Computed values

compound, symmetry, system, observed, method, remark, surface energy σ [J/m^2]
CSiTi2, "Pmn21, no. 31", "(100) slab, 6.0-Å-thick slab", -, r²SCAN+rVV10, doubtful: it includes the strain energy of another functional's geometry, 2.29
tetragonal hafnium(II) hydride, -, "(100) slab, 3.5-Å-thick slab", -, DFT (r2SCAN), doubtful: it includes the strain energy of another functional's geometry, 1.78
hexagonal Laves phase zirconium dialuminide, -, "(10-10) slab, 4.6-Å-thick slab", -, PET-MAD-S 1.6 (machine-learned potential), -, 1.77
MoN2Ti3, "Imm2, no. 44", "(010) slab, 6.2-Å-thick slab", -, DFT (r2SCAN), -, 1.99
theta-Al2O3, C2/m, "(110) surface, 11.4 Å film", Al2O3 (phase not stated): mean surface energy 0.905 J/m² (face), DFT (PBEsol), doubtful: it includes the strain energy of another functional's geometry, 2.36
InSn, "P4/mmm, no. 123", "(110) slab, 9.4-Å-thick slab", -, DFT-LDA, doubtful: it includes the strain energy of another functional's geometry, 0.67
rock-salt magnesium monoxide, -, "(110) slab, 12.0-Å-thick slab", "MgO (Fm-3m): mean surface energy 1 J/m² (298 K, in vacuum or inert gas)", rigid-ion Morse (force field), -, 2.02
ordered Hf0.5Zr0.5O2, "Pmmn, no. 59", "(010) slab, 7.2-Å-thick slab", -, DFT (PBE), -, 0.92
Ge2Si2TiZr, "C2, no. 5", "(100) slab, 4.4-Å-thick slab", -, PET-MAD-S 1.6 (machine-learned potential), -, 1.22
AlCCrTi, "P-3m1, no. 164", "(10-10) slab, 12.8-Å-thick slab", -, DFT (PBEsol), doubtful: it includes the strain energy of another functional's geometry, 3.04
Ti2C, Fd-3m, "(001) surface, 4.3 Å film", -, DFT (PBEsol), -, 2.09
beta-NOTa, "P21/c, no. 14", "(001) slab, 7.7-Å-thick slab", -, DFT (PBE), -, 1.53
Nb3O8Ti, "Cmmm, no. 65", "(010) slab, 3.5-Å-thick slab", -, MACE-MPA-0 (machine-learned potential), -, 1.16
NiAs-type molybdenum mononitride, "P63/mmc, no. 194", "(10-10) slab, 10.0-Å-thick slab", -, DFT (PBE), doubtful: it includes the strain energy of another functional's geometry, 1.42
Ga2NP, "P3m1, no. 156", "(11-20) slab, 5.3-Å-thick slab", -, DFT (r2SCAN), doubtful: it includes the strain energy of another functional's geometry, 0.70
tellurium(VI) oxide (TeO3), "Pnma, no. 62", "(100) slab, 13.2-Å-thick slab", -, SevenNet-l3i5 (machine-learned potential), -, 0.94